Simulation summary

Crystal  Symmetry  Theory  Frequency of the uppermost O NQR line [MHz]
La2CoScO6  Fm-3m  r2SCAN+U  0.553